Computed values

the transition state of the gas-phase reaction MoCl5 + cyclo[NHSiH2NHSiH2] → Mo(cyclo[NSiH2NHSiH2])Cl4 + HCl, doublet path; second reactant: a molecular model of a silazane ring of two Si; surface modeled: silicon nitride by ωB97X-D3(BJ) => Mo-Cl distance (breaking bond) 2.72 Å, Mo-Cl Mayer bond order (breaking bond) 0.55, H-N distance (breaking bond) 1.42 Å, H-N Mayer bond order (breaking bond) 0.20, Mo-N distance (forming bond) 1.96 Å, Mo-N Mayer bond order (forming bond) 0.84
MoOCl4···SiH3OH reactant complex on the gas-phase pathway to MoO(OSiH3)Cl3 + HCl, singlet; second reactant: a molecular model of a lone silanol, in its smallest model; surface modeled: silica by ωB97X-D3(BJ) => Mo-Cl distance (bond that the reaction breaks) 2.30 Å, Mo-Cl Mayer bond order (bond that the reaction breaks) 1.04, H-O distance (bond that the reaction breaks) 0.96 Å, H-O Mayer bond order (bond that the reaction breaks) 0.92, Mo-O distance (bond that the reaction forms) 2.39 Å, Mo-O Mayer bond order (bond that the reaction forms) 0.22
gas-phase ligand exchange between MoF5 and Al(CH3)2Cl to form MoClF4 and Al(CH3)2F by ωB97X-D3(BJ) => Mo-Cl distance (new bond in the first product) 2.21 Å, Mo-Cl Mayer bond order (new bond in the first product) 1.17, Hirshfeld charge on the Mo in the first product 0.98 e, Al-F distance (new bond in the second product) 1.67 Å, Al-F Mayer bond order (new bond in the second product) 1.06, Hirshfeld charge on the Al in the second product 0.65 e
gas-phase protolysis Mo(CH2CHCH2)Cp(CO)2 + HCl → MoCpCl(CO)2 + CH3CHCH2 by ωB97X-D3(BJ) => Mo-Cl distance (new bond in the first product) 2.31 Å, Mo-Cl Mayer bond order (new bond in the first product) 0.99, Hirshfeld charge on the Mo in the first product 0.41 e, H-C distance (new bond in the second product) 1.10 Å, H-C Mayer bond order (new bond in the second product) 0.96